Calculations on Rb₂S₃ (rubidium sulfide) (Cmc2₁) (under biaxial strain of -1% in the (100) plane) with DFT-LDA yield a calculated band-gap energy of 1.1 eV.

With LAK, we obtain for LiGaO2 (P4/mmm) (+1.6% uniaxial strain along [001], other dimensions held) a calculated band-gap energy of 1.6 eV. When unstrained LiGaO2 (orthorhombic, Pna21) is measured, the band gap is 5.6 eV.

Calculations on tetragonal BaO₂ (I4/mmm) with HSE03 yield a calculated band-gap energy of 3.6 eV.

Calculations on GaAl₂AsSb₂ (Pm) (applied [010]–[100] shear of +1.5%) with GW (G0W0 from PBEsol) yield a calculated band-gap energy of 1.0 eV.